Computed values

Formula & System & Method & Remark & C_Q (e²qQ/h) of ¹⁷O [MHz] & EFG asymmetry parameter η \\
\hline
low-density amorphous InGaZnO4 (5.53 g/cm³) & O atom (bonded to 2 In, 1 Ga and 1 Zn; 3.23 Å from the defect) at an O vacancy holding one H (charge +1; as H on metal; the missing O was bonded to 3 Ga and 1 Zn; nearest metals Ga at 2.1 Å, Zn at 2.2 Å, Ga at 2.4 Å, Ga at 2.5 Å and Ga at 3.1 Å) & r²SCAN & such values missed their lab check; a learned potential made the glass; the structure isn't a minimum in HSE06 & 3.54 & 0.88 \\